Calculated properties

Crystal, System, Method, Remark, Result
the reaction IrCl3* → IrCl2* + Cl* on Si-terminated IrSi(011) (axes b < a < c) precovered with 3.8 N(CH3)2 per nm², 1.57 nm² cell, rev-vdW-DF2, "the saddle has no imaginary mode on a rigid slab; the layer rearranges into a higher form than its reference, and a lower one may exist; an earlier saddle may be higher", d(Ir–Cl) at the transition state for the bond being cleaved 3.38 Å; net Bader charge on the adsorbate in the activated complex -1.86 e; ΔZPE‡ (forward) 0.00 eV
elementary step IrCl(CO)3* → Ir(CO)3* + Cl* on Zn-covered Ir(111) with 15.5 preadsorbed Zn atoms per nm², surface cell area 1.03 nm², rev-vdW-DF2, DFT didn't follow the whole path, "d(Ir–Cl) at the transition state for the bond being cleaved 2.51 Å; absolute value of the transition-state imaginary frequency, frozen slab 24 cm⁻¹; net Bader charge on the adsorbate in the activated complex -0.58 e; ΔZPE‡ (forward) -0.01 eV"